Calculated properties

According to EAM (force field), the (110) face of AgTi (P4/nmm, #129) (6.0 Å film) has a surface energy of 1.18 J/m2.

According to SevenNet-0 (machine-learned potential), the (100) face of cobalt monoboride (Pnma, #62) (5.2 Å film) has a surface energy of 2.73 J/m2.

At the GGA-PBE level, the (112̄0) face of C₂PbSi (R3m, #160) (8.5 Å film) shows a mean distance to the nearest neighbour of 1.958 Å, a distance between the film's outermost nuclei of 8.143 Å and a shortest distance between two atoms of 1.790 Å.

At the GGA-PBEsol level, W2MoGeSi5 (Cm) shows a volume of 13.6 Å³/atom.

According to r²SCAN+D4, AgTe₃ (Im3̄m, #229) has a computed band gap of 0.00 eV. Measurements on AgTe3 (phase not stated) find a band gap of 0 eV (a metal, no gap).

According to r²SCAN+SOC, neutral V_Mo in body-centered cubic molybdenum (32-atom cell) has a density of states within about 0.4 eV of the Fermi level of 0.584 states/eV per atom.

According to r²SCAN, the (112̄0) face of CTaTi (P3m1, #156) (7.6 Å film) has a work function of 3.34 eV.

At the r²SCAN+D3(BJ) level, an isolated sheet of Al₂SSe (R3m, #160) (3 layers) shows an ionization energy of 5.94 eV.

According to GGA-PBE, Pb_Ga (site 1 of 3) in AlGa₃Ti₄ (Pmmm, #47) (1 in 12) has a density of states within about 0.4 eV of the Fermi level of 0.725 states/eV per atom.

At the LDA level, a neutral N vacancy (site 2 of 8) in GeSi2N4 (Pm) (28-atom cell) (remark: doubtful) shows a net spin moment of the cell of 0.126 μB and a largest spin moment on one atom of 0.018 μB.

At the vdW-DF level, Cl substituting for F in alpha-KHF2 (I4/mcm) (1 in 16) shows a computed widest gap near the Fermi level of 6.006 eV and a computed gap between filled and empty levels of 6.006 eV.

At the GGA-PBEsol level, CNbTa (P3m1, #156) shows an energy of formation of -0.61 eV/atom.